DFT results

At the optB86b-vdW level, the HfSSe-on-HfSe2 bilayer with the HfSSe layer ordered S-Hf-Se upward, in the intermediate stacking midway between AbC AcB and AbC BaC (site letters run upward, cations lowercase and anions uppercase, layers constrained to equal in-plane lattice constants) (remark: not checked against measurements; sensitive to the choice of valence shells) shows a relative stacking energy (AbC AcB set to zero) of 11.59 meV per unit cell and an interlayer separation measured between the facing planes of atoms of 3.162 angstrom.

According to RPBE on rescaled rev-vdW-DF2 geometries, oxygen ingress at the Ni/Si-terminated (010) face of NiSi (cell axes b < a < c, 1.7 O per nm², starting at the favoured surface site and ending at the favoured site ≤ 2.15 Å deep) (remark: not checked against measurements; a whole plane shifted sideways, so it may depend on the slab's size; a lower route may have been missed) has a zero-point-exclusive overall barrier height of 3.54 eV.